Calculated properties

Crystal & Symmetry & System & Theory & Remark & Lowest optical phonon at the zone centre (negative if imaginary) [cm⁻¹] \\
\hline
AgZn2InSe4 & Pm & - & PBEsol & - & 18.92 \\
CuSbS & Pmn21 & - & MACE-MPA-0 (machine-learned potential) & - & 54.64 \\
Cr5Ru3 & Cmmm & - & MACE-MPA-0 (machine-learned potential) & - & -37.40 \\
Ga4PBi3 & R3m & - & PET-MAD-S 1.6 (machine-learned potential) & - & 32.39 \\
MgTiSi2O7 & C2 & - & rigid-ion Morse (force field) & - & 29.21 \\
Co6ZrSi4 & P-6m2 & - & PET-OMat-S (machine-learned potential) & - & 122.5 \\
C6H4Br2O2Se & Pc & at 0.5 gigapascals & rVV10 & - & 26.39 \\
HfNi4Zn2Ge & P4/mmm & - & MACE-MPA-0 (machine-learned potential) & doubtful: it relaxed to a cell whose proportions differ from the given one's by over 8% & 98.50 \\
NbMoSiC3 & P3m1 & - & PET-OMat-S (machine-learned potential) & - & 57.98 \\
NaIn4I5 & R-3m & - & PBEsol0 & - & 24.88 \\
Hf2WPt & P4/mmm & - & PET-OMAD-S (machine-learned potential) & - & 93.58 \\
Ga3SbAs2 & I-4m2 & - & PET-OMAD-S (machine-learned potential) & - & 60.94 \\